Calculated properties

| Formula | Space group | Case | Functional | Result |
|---|---|---|---|---|
| ScGaAlN3 | Imm2 | -2% biaxial strain in the (001) plane | HSE06 | calculated band gap 2.75 eV |
| AuPd₂Sn₂Sb (gold palladium tin antimonide) | R-3m | - | PET-OMAD-S (machine-learned potential) | frequency of the lowest Γ-point optical mode (negative values denote imaginary frequencies) -43.21 cm-1 |
| Pb₃Sn₃S₄Se₂ | P3m1 | - | LDA | elastic stiffness c44 54.38 GPa; ν (Hill average) 0.257; longitudinal sound speed in the polycrystalline material 3.908 km s⁻¹; aggregate shear-wave velocity V_S 2.234 km s⁻¹; Debye temperature (elastic) 254.1 K |
| AuIrSe₂ (gold iridium selenide) | R-3m | - | PBEsol | m_e* 0.28 m_e |
| LuScO₂ (lutetium scandium oxide) | R-3m | - | SevenNet-l3i5 (machine-learned potential) | bulk modulus 98 GPa |
| Ca₃La₃As₂PS₃ | Cm | - | HSE06 | theoretical density 4.249 g/cc; average nearest-neighbour interatomic distance 2.946 Å; lattice parameter a 7.350 Å; lattice constant b 12.73 Å; c-axis length 7.228 Å; cell angle beta (conventional cell) 109.8 deg |
| TiWVC₃ (titanium tungsten vanadium carbide) | P3m1 | - | PBEsol | frequency of the lowest Γ-point optical mode (negative values denote imaginary frequencies) 119.1 cm-1 |
| B₃N₂P | I-4m2 | - | PBEsol | average volume per atom 7.6 Å³ per atom |